First-principles data

With DFT-HSE06, we obtain for the intermetallic DyNiIn2 (001) surface [Cmcm, no. 63] (3.7 Å film) a work function Φ of 3.81 eV.